First-principles data

CuPt3 (space group P4/mmm), (110) face, d_slab = 7.7 Å
functional: r2SCAN+SOC
electron work function: 5.4 eV

Cd5Mg2STe6 (space group Cm), H_i⁰, simulation box of 28 atoms
functional: TASK
computed max. energy gap near E_F: 1.681 eV
computed electronic gap between occupied and empty levels: 0.000 eV

Cr4GeC2As (space group P-6m2)
functional: DFT (PBEsol)
remark: doubtful
D(E) averaged from about 0.2 eV below to about 0.2 eV above E_F: 0.859 states/eV per atom

Ag2HgSe2 (space group C2/m), neutral F interstitial, 35-atom cell, from the pure elements
functional: optPBE-vdW
remark: doubtful: it includes the strain energy of another functional's geometry
defect formation enthalpy ΔH_f: -1.8 eV

CdCN2 (space group R-3m), Cd-site vanadium, doped with 25% vanadium
functional: r2SCAN+SOC
total magnetization of the cell: 2.999 μ_B
largest local spin magnetic moment μ_spin: 2.608 μ_B
maximum absolute site-resolved orbital moment m_orb: 0.029 μ_B

Al4Zr4Te3Se (space group I4mm)
functional: DFT (r2SCAN)
V/N: 23 A^3/atom

SrAlNbO5 (space group C2/c), Sn substituting for Nb, 1 in 4
functional: DFT (r2SCAN)
energy of substitution: 6.4 eV

ScLuY2O6 (space group P21/c), (001) face, d_slab = 8.6 Å
functional: hybrid DFT (HSE06)
computed electronic band gap: 4.3 eV